First-principles data

clean Si(001)-2×1, band of the rock of GeH3 bonded to Si (mixed with the motion of the slab's own bonds; 2 modes per cell) at the reacting site after the step GeH4(g) → GeH3* + H* (at the two atoms of one dimer (bare Si and bare Si)), 2.4 nm² cell / rev-vdW-DF2 (remark: not checked against measurements; the product may have lower forms) / integrated IR absorption intensity per cell, polarised along the surface normal 1.5 km/mol